## Sb₃AsS₂Se₄ (space group Cm)
SCAN0 results
remark: doubtful: it includes the strain energy of another functional's geometry
enthalpy of mixing ΔH_mix from the R3̄m end members Sb₂SSe₂ and As₂SSe₂: 0.285 meV per atom

## SbAsSSe₂ (space group C2/m)
r²SCAN+D3(BJ) results
remark: doubtful: the cell and its end members may not have kept one structure
enthalpy of mixing ΔH_mix from the R3̄m end members Sb₂SSe₂ and As₂SSe₂: 16.02 meV per atom